First-principles data

Calculations on As substituting for Si (next to 6 Co, 1 Fe and 6 Si) in FeCo3Si4 [R3] (1 in 16) with LDA yield a density of states N(E) averaged over approximately E_F ± 0.4 eV of 0.678 states/eV per atom, a total spin moment per cell of 0.002 μ_B, a largest local spin magnetic moment μ_spin of 0.000 μ_B and a near-E_F spin polarization of -14.19 %. Calculations on Mg₅Rh₄In [P4/mmm, #123] with r2SCAN+rVV10 yield a density of states N(E) averaged over approximately E_F ± 0.4 eV of 0.464 states/eV per atom. Calculations on the Ga(Pt)⁰ defect (4-fold site) in Ca₂Pt₃CuGa₄ [P4̄m2, #115] (30 atoms/cell) with r2SCAN+D3(BJ) yield a density of states N(E) averaged over approximately E_F ± 0.4 eV of 0.423 states/eV per atom. Calculations on CsRb₃F₈ [Immm, #71] with HSE (remark: doubtful: the average over energy may be far from the value at the Fermi level itself, and can even change the other way) yield a density of states N(E) averaged over approximately E_F ± 0.4 eV of 0.730 states/eV per atom. With LDA, we obtain for the Au(Ni) defect (site 2 of 5) in TiNi₁₂Sb₃ [P4/mmm, #123] (x_Au = 4.17%) a density of states N(E) averaged over approximately E_F ± 0.4 eV of 0.712 states/eV per atom. With r2SCAN+SOC, we obtain for Ca₂MgPd₄Sb₃ [P4̄m2, #115] a density of states N(E) averaged over approximately E_F ± 0.4 eV of 0.445 states/eV per atom. Calculations on CaCd₂SbBr₃ [P4/mmm, #123] with GGA-PBEsol yield a density of states N(E) averaged over approximately E_F ± 0.4 eV of 0.249 states/eV per atom, a Voigt–Reuss–Hill shear modulus of 17.19 GPa, a Young's modulus (Voigt–Reuss–Hill average) of 44.88 GPa, a VRH Poisson's ratio of 0.305, a speed of sound (longitudinal, polycrystalline) of 3.482 km s⁻¹ and a transverse acoustic velocity v_T in polycrystalline form of 1.843 km s⁻¹. With GGA-PBEsol, we obtain for the Ta(Nb) defect in a sheet of NbAsSe₅ (substituted fraction x = 1/4) a density of states N(E) averaged over approximately E_F ± 0.4 eV of 0.330 states/eV per atom. Calculations on the Au(Zr)⁰ defect (14-fold site) in Zr₃AuC [Cmcm, #63] (30 atoms/cell) with r²SCAN yield a density of states N(E) averaged over approximately E_F ± 0.4 eV of 0.644 states/eV per atom. Calculations on Li substituting for Co in Co2FeSi [Fm-3m] (1 in 16) with r²SCAN yield a density of states N(E) averaged over approximately E_F ± 0.4 eV of 0.408 states/eV per atom, a near-E_F spin polarization of -32.02 %, a total spin moment per cell of 45.3 μ_B and a largest local spin magnetic moment μ_spin of 3.057 μ_B. With rMS-RPBEl, we obtain for Al substituting for Ge (next to 6 Pd and 3 Pt) in PdPtGe [P31m] (1 in 9) a density of states N(E) averaged over approximately E_F ± 0.4 eV of 0.267 states/eV per atom. With r2SCAN+SOC, we obtain for a neutral V vacancy (site 1 of 2) in V4AuCuC2 [P-6m2] (32-atom cell) a density of states N(E) averaged over approximately E_F ± 0.4 eV of 0.706 states/eV per atom.